{"compound": "interfacial Ge dangling bond (Si₂Ge back-bonds) at SiO2 on unstrained Si0.5Ge0.5(001)", "system": "0.5 Å into the Si0.5Ge0.5 from interface 2, total charge 0, reaction: Ge-H + H2O → Ge-OH + H2", "method": "HSE06", "remark": "one path at one site in one model; the products have a lower arrangement; not checked against measurements", "energy of the final state relative to the neutral passivated site alone and H2O in the gas [eV]": 1.10}
{"compound": "Si dangling bond with two Si and one O back bonds near the Si(001)/HfSiO4 interface", "system": "0.6 Å into the Si from interface 2, the lower (001) face of Si against HfSiO4, total charge 0, reaction: Si-Cl + H2O → Si-OH + HCl", "method": "HISS", "remark": "one path at one site in one model; not checked against measurements", "energy of the final state relative to the neutral passivated site alone and H2O in the gas [eV]": 0.61}